At the PET-OMat-S (machine-learned potential) level, Au$_3$Ir (Pm$\bar{3}$m, cubic) shows a lowest optical phonon at the zone centre (negative if imaginary) of 89.23 cm⁻¹.
According to PBEsol, MgMn$_4$S$_4$Te (I$\bar{4}$m2, tetragonal) has a net magnetic moment of 1.91 μB per atom.
At the r2SCAN+SOC level, B$_2$CaPt$_6$ (P6/mmm, hexagonal) shows a volume of 16.3 Å³ per atom.
At the PBEsol level, Hg$_3$S$_2$Te (Cc, monoclinic) (Cc ordering) (remark: doubtful: it relaxed to a cell whose proportions differ from the given one's by over 8%) shows an energy relative to the Imm2 order of -2.165 meV/atom.